First-principles data

DFT (PBEsol) gives HgPb$_{3}$Te$_{4}$ in #166 (remark: doubtful: the cell is unstable against strain in DFT) a C$_{11}$ of 54.58 GPa, a C$_{12}$ of 47.87 GPa, a C$_{13}$ of 39.46 GPa, a C$_{33}$ of 61.59 GPa and a C$_{44}$ of -8.06 GPa.